First-principles data

Compound & Space group & System & Theory & Average nearest-neighbor distance ⟨d$_{NN}$⟩ [Å] & Vertical distance between the film's topmost and bottommost nuclei [Å] & Shortest nearest-neighbor distance [Å] \\
\hline
Cu$_{2}$GeO$_{3}$ & Cc & (010) surface plane, film thickness 5.3 Å & HSE & 1.750 & 4.547 & 1.683 \\